Simulation summary

HfSiSe in P4/nmm
functional: HSE06 + spin-orbit coupling
n_i at room temperature: 6.2e+20 cm⁻³
n_i at 600 K: 6.5e+20 cm⁻³
n_i at 900 K: 7.1e+20 cm⁻³

barium gold antimonide BaAuSb in P63/mmc
functional: r2SCAN + spin-orbit coupling
remark: The undoped crystal's own electrons and holes change the coefficient by 10 μV/K or more up to 10²⁰ per cm³ at 300 K, up to 10²⁰ at 600 K and up to 10²⁰ at 900 K, and the second set's often at heavier doping and lower temperature too. Those values, of which some even have their sign reversed, hang on the overlap, and on giving electrons and holes the same relaxation time. r2SCAN can close a real gap
undoped conductivity σ divided by scattering time τ at room temperature: 15 ×10¹⁸ per Ω m s
undoped conductivity σ divided by scattering time τ at 600 K: 18 ×10¹⁸ per Ω m s
undoped conductivity σ divided by scattering time τ at 900 K: 22 ×10¹⁸ per Ω m s

TiCrP in P-62m
functional: r²SCAN
largest phonon frequency in the Brillouin zone: 499 cm⁻¹
DOS-weighted average phonon frequency ω_av: 288 cm⁻¹
Debye temperature from the mean lattice vibrational frequency: 553 K
widest phononic band gap: 14 cm⁻¹
ZPE: 53.6 meV/atom
constant-volume specific heat capacity at 298 K: 0.483 J/(g K)

barium hafnium zirconium oxide Ba3Hf2ZrO9 in P-3m1
functional: r²SCAN
rms vibrational amplitude of barium along a single axis at T = 0 K: 0.037 Å
rms vibrational amplitude of hafnium along a single axis at T = 0 K: 0.026 Å
rms vibrational amplitude of zirconium along a single axis at T = 0 K: 0.031 Å
rms vibrational amplitude of oxygen along a single axis at T = 0 K: 0.062 Å

LaAsP4 in P21/m
functional: HSE06 + spin-orbit coupling
n_i at room temperature: 8.7e+13 cm⁻³
n_i at 600 K: 1.4e+17 cm⁻³
n_i at 900 K: 2.1e+18 cm⁻³

manganese gallium chromium selenide Mn2GaCr3Se8 in R-3m
functional: r²SCAN
largest phonon frequency in the Brillouin zone: 284 cm⁻¹
DOS-weighted average phonon frequency ω_av: 169 cm⁻¹
Debye temperature from the mean lattice vibrational frequency: 325 K
widest phononic band gap: 0 cm⁻¹
ZPE: 31.5 meV/atom
constant-volume specific heat capacity at 298 K: 0.339 J/(g K)

bismuth gallium chromium oxide BiGaCrO6 in P42nm, absolute temperature 600 K
functional: r²SCAN
frequency at 50% cumulative lattice thermal conductivity: 69 cm⁻¹
frequency at 90% cumulative lattice thermal conductivity: 198 cm⁻¹

γ-Ti3O5 in C2/c, 2p core orbital of titanium, reference: titanium, in space group 194
functional: r²SCAN
binding energy with respect to E_F: 454.34 eV
XPS chemical shift: 0.54 eV
initial-state contribution to the core-level shift: 1.78 eV
final-state screening contribution to the chemical shift: -1.25 eV

Y(HCO2)3 in R3m
functional: r²SCAN
Fröhlich α (electrons): 3.81
binding energy of the electron polaron: 217 meV
polaron effective mass m*_p (electron): 3.1 m_e
hole Fröhlich parameter α_h: 6.65
effective LO phonon energy ħω_LO: 54 meV

scandium indium zirconium selenide Sc3In3ZrSe8 in R-3m
functional: r2SCAN+rVV10
rms vibrational amplitude of scandium along a single axis at T = 0 K: 0.048 Å
rms vibrational amplitude of indium along a single axis at T = 0 K: 0.055 Å
rms vibrational amplitude of zirconium along a single axis at T = 0 K: 0.041 Å
rms vibrational amplitude of selenium along a single axis at T = 0 K: 0.043 Å

calcium aluminum oxide Ca3Al2O6 in I4/mmm
functional: r²SCAN
largest phonon frequency in the Brillouin zone: 825 cm⁻¹
highest zone-centre LO frequency: 825 cm⁻¹
DOS-weighted average phonon frequency ω_av: 377 cm⁻¹
Debye temperature from the mean lattice vibrational frequency: 724 K
widest phononic band gap: 0 cm⁻¹
ZPE: 70.1 meV/atom

strontium palladium oxide Sr2Pd3O8 in C2/m
functional: r²SCAN
remark: without LO-TO splitting
highest Γ-point phonon frequency: 631 cm⁻¹